Computed values

With r²SCAN+rVV10, we obtain for a slab model of the tetragonal HfO2 (101) surface (P42/nmc, free-standing, 6 cation layers) (indexed on a 3.6 × 3.6 × 5.2 Å cell, bare, doped with 1 Ta for Hf and 1 N for O per 45 Å² cell, dopants in the second cation layer) (remark: not checked against measurements; includes the doped film's leaving its phase) a site-averaged tantalum effective coordination number of 6.3, a mean tantalum bond length ⟨d⟩ of 2.044 angstrom, an avg. Ta partial charge (Bader) of 2.92 e, a mean number of cations bound to N of 4, a mean nitrogen bond length ⟨d⟩ of 2.120 angstrom and an avg. N partial charge (Bader) of -1.62 e.